First-principles data

Crystal  Theory  Remark  Adsorption energy at the step foot, relative to the free atom (negative = bound) [eV]
single Al atom adsorbed at a close-packed step of V(110)  RPBE  the same calculation in r2SCAN+rVV10 missed its lab check on metal adatoms; the program warned about an electronic state  -3.961
a single Ag adatom at a B step (with a triangular microfacet) of Mg(0001)  r2SCAN+rVV10  this method missed its lab check on metal adatoms; the adatom is metastable, as it's lower once it enters or rearranges the surface  -3.029
a single Ag adatom at an A step (with a square microfacet) of Ir(111)  r2SCAN+rVV10  this method missed its lab check on metal adatoms  -3.751
isolated Ni adatom at a close-packed step of the Ni(100) surface  r2SCAN+rVV10  this method missed its lab check on metal adatoms  -4.540
single Ti adatom at a type-A step edge (square microfacet) of Au(111)  r2SCAN+rVV10  this method missed its lab check on metal adatoms; the adatom is metastable, as it's lower once it enters or rearranges the surface  -4.760
single niobium adatom at the B-type step edge, with its triangular microfacet, on aluminum (111)  r2SCAN+rVV10  this method missed its lab check on metal adatoms; the adatom is metastable, as it's lower once it enters or rearranges the surface; the adatom is partly embedded, or the surface buckles under it  -5.098
single In adatom at a type-A step edge (square microfacet) of Hf(0001)  GGA-PBEsol  the same calculation in r2SCAN+rVV10 missed its lab check on metal adatoms  -3.743
single zirconium adatom at the B-type step edge, with its triangular microfacet, on titanium (0001)  RPBE  the same calculation in r2SCAN+rVV10 missed its lab check on metal adatoms  -5.687
single Hf atom adsorbed at a close-packed step of Nb(110)  r2SCAN+rVV10  this method missed its lab check on metal adatoms; the slab's magnetism may be an artefact  -6.662
a single Co adatom at a B step (with a triangular microfacet) of Pd(111)  RPBE  the same calculation in r2SCAN+rVV10 missed its lab check on metal adatoms; the adatom is metastable, as it's lower once it enters or rearranges the surface; the slab's magnetism may be an artefact  -3.664
single Ag adatom at a type-A step edge (square microfacet) of Zr(0001)  r2SCAN+rVV10  this method missed its lab check on metal adatoms; the slab's magnetism may be an artefact  -3.673
a single Fe adatom at an A step (with a square microfacet) of Rh(111)  RPBE  the same calculation in r2SCAN+rVV10 missed its lab check on metal adatoms  -4.439
single Pd atom adsorbed at a close-packed step of Ta(110)  GGA-PBEsol  the same calculation in r2SCAN+rVV10 missed its lab check on metal adatoms  -5.779
single niobium adatom at the B-type step edge, with its triangular microfacet, on platinum (111)  GGA-PBEsol  the same calculation in r2SCAN+rVV10 missed its lab check on metal adatoms; the adatom is metastable, as it's lower once it enters or rearranges the surface  -8.810
single antimony adatom at the B-type step edge, with its triangular microfacet, on silver (111)  GGA-PBEsol  not checked against measurements  -3.786
single Zn atom adsorbed at a close-packed step of Cu(100)  RPBE  the same calculation in r2SCAN+rVV10 missed its lab check on metal adatoms  -1.112
single In atom adsorbed at a close-packed step of W(110)  r2SCAN+rVV10  this method missed its lab check on metal adatoms; the slab's magnetism may be an artefact  -4.060